Simulation summary

* baddeleyite-type HfO₂, N–H defect pair (N_O–Hᵢ), O site surrounded by 4 Hf atoms averaging 2.20 Å away, m_tot(q = -1) = 1 μB, m_tot(q = -2) = 0 μB, q = -1 not in its ground-state configuration: HISS (remark: one charge is never the lowest (negative U); the pair isn't bound at some charges; one vibration describes it poorly; the host also self-traps holes; such barriers missed their lab check, and real ones can be far lower) activation barrier for capture of a hole at charge -2, Marcus model 0.25 eV
* 4H-SiC, Ta interstitial (Taᵢ), N↑ − N↓ equivalent to 0 μB at q = +3 and 1 μB at q = +2: DFT (r2SCAN) (remark: such barriers missed their lab check, and real ones can be far lower) nonradiative electron capture barrier in the Marcus approximation, charge state +3 before capture 1.44 eV, ΔE_b for hole capture, q = +2 (classical, from potential energy curves along the configuration coordinate) 0.06 eV, activation barrier for capture of a hole at charge +2, Marcus model 0.04 eV